DFT results

Within r²SCAN, Ga2Hf2O7 (C2/m, No. 12) is found to have a formation enthalpy of -2.78 eV atom⁻¹.

Within r²SCAN, BeCdSn2P4 (I-4, No. 82) is found to have a m_h* (harmonic average over directions) of 0.212 m_e.

Zr3Mo3C4 (C2) was studied in HSE06, where its N(E) within ~0.2 eV of E_F equals 0.378 states/eV per atom.

Li2YLuS4 (I-4m2, No. 119) was studied in LDA (VWN), where its m_h* (harmonic average over directions) equals 0.540 m_e.